Calculated properties

An O atom (bonded to 1 In and 1 Ga; 3.58 Å from the defect) at an O vacancy with one H 2.9 Å away (charge -1; as H on metal; the missing O was bonded to 4 Ga; the metals nearest to the vacant site are Ga at 1.4 Å, Ga at 1.5 Å, Ga at 2.4 Å, Ga at 3.5 Å and Ga at 3.8 Å) in amorphous ternary oxide containing indium and gallium in a mole ratio of 1 to 5 was studied in r²SCAN (remark: not checked against measurements; a learned potential made the glass; metals trap two of the electrons, and in HSE06 such forms are almost never as stable as charge +1; without the cell's charged background, about 0.2 eV higher per unit of positive charge; with the core hole its sign may differ), where its initial-state chemical shift of the O 1s binding energy from its mean in the defect-free film equals -0.69 eV and its ΔE$_B$(O 1s, initial state) with respect to the same site in the defect-free cell equals -0.25 eV.

Within RPBE + transition-state theory with a kT/h prefactor, a dangling bond of O3≡Si• type near the SiO$_2$/Si$_{0.5}$Ge$_{0.5}$(001) interface (Si$_{0.5}$Ge$_{0.5}$ strained to Si) (3.6 Å into the amorphous SiO2 from interface 2, total charge 0, reaction: Si-H + H′2 → Si-H′ + HH′) (remark: one path at one site in one model; an end point may not be fully relaxed; the same calculation in HSE06 missed its lab check) is found to have a log10 k$_f$ (k$_f$ in s⁻¹, ZPE-corrected) at 125 °C of -14.5 and a log10 k$_f$ (k$_f$ in s⁻¹, ZPE-corrected) at 400 °C of -3.1.

A defect pair of Y at the In position and an In vacancy defect in zinc-blende indium monophosphide (F$\bar{4}$3m, cubic) (in the lowest-energy configuration along its migration path) was studied in PBEsol (remark: a rival form or path lies close; the same calculation in r2SCAN missed its lab check), where its Ω$_{rel}$ for q = -3 with E$_F$ at the valence-band maximum equals -18.7 Å³ and its defect relaxation volume in charge state -3 at E$_F$ = E$_{CBM}$ equals -57.3 Å³.

A Ga atom (bonded to 4 O; 3.47 Å from the defect) at interstitial H (charge -1; as a hydroxyl; nearest metals Ga at 2.5 Å, Ga at 2.8 Å, Ga at 2.8 Å, Ga at 2.8 Å and Zn at 3.2 Å) in amorphous ternary oxide containing gallium and zinc in a mole ratio of 5 to 1 was studied in HSE06 on r2SCAN geometries (remark: such values missed their lab check; a learned potential made the glass; metals trap two of the electrons), where its ⁷¹Ga quadrupolar coupling constant C_Q equals 25.1 MHz.

Within transition-state theory on rev-vdW-DF2//r2SCAN+rVV10, the etch step (*N)2(*NH)SiH + HCl(g) → (*N)2(*NH)SiCl + H2(g) (HCl replacing H) on β-Si$_3$N$_4$(0001) with 6.0 Si-H and 6.0 NH per nm² (1.50 nm² surface cell) (remark: r2SCAN+rVV10 missed its lab check on barriers) is found to have a common logarithm of the rate in s⁻¹ per empty site for crossing the barrier from the gas at 1 Torr and 25 °C of -16.3, a common logarithm of the rate in s⁻¹ per empty site for crossing the barrier from the gas at 1 Torr and 250 °C of -8.1, a common logarithm of the rate in s⁻¹ per empty site for crossing the barrier from the gas at 1 Torr and 600 °C of -3.6, a log10(k/s⁻¹) for barrier crossing from the adsorbed state at 25 °C of -11.9, a log10(k/s⁻¹) for barrier crossing from the adsorbed state at 250 °C of -1.5 and a log10(k/s⁻¹) for barrier crossing from the adsorbed state at 600 °C of 4.0.

the reaction CoH(PF3)4(g) + 2 SiCl4(g) + 7/2 H2(g) → CoSi2(s) + 4 PF3(g) + 8 HCl(g) was studied in r2SCAN+rVV10//rev-vdW-DF2 (remark: this method missed its lab check, putting depositions too far uphill), where its ZPE-uncorrected reaction energy (electronic energies only) equals 7.87 eV, its ΔG at 200 °C with each gas at 1 bar equals 3.38 eV, its ΔG at 300 °C with each gas at 1 bar equals 2.51 eV and its ΔG at 400 °C with each gas at 1 bar equals 1.64 eV.

Within ωB97M-V/SMD//B3LYP-D4 with 12 explicit outer waters, the conversion of [Hf(H$_3$SiO$_4$)(OH)$_5$]²⁻ and H$_4$SiO$_4$ to [Hf(H$_3$SiO$_4$)$_2$(OH)$_4$]²⁻ and H$_2$O in the aqueous phase (ligand, in any protonation state: silicate) (remark: not checked against measurements, and ωB97M-V/SMD's mean absolute error on binding constants is 2.5 log units) is found to have a logarithm of the equilibrium constant (log_10 K) at 25 °C of 5.3 and a standard free energy of reaction (ΔG°_r, 25 °C) of -30.1 kJ/mol.

Within DD-PBE0 on HSE06 geometries, a defect pair of S at the O position and Ta at the Hf position in monoclinic hafnium dioxide (charge -1, spin 1, on the O site with 3 Hf at a mean 2.08 Å, about C1 symmetry, nucleus: S with 1 Ta at 2.33 Å, 3 Hf at 2.37 to 3.07 Å and 1 O at 2.68 Å, part of the defect, 2.33 Å from the atom with the most spin) (remark: the isotropic part lacks core polarization) is found to have an A$_{iso}$(³³S) of -6.60 MHz and a b(³³S) [A∥ = a + 2b] of -0.61 MHz.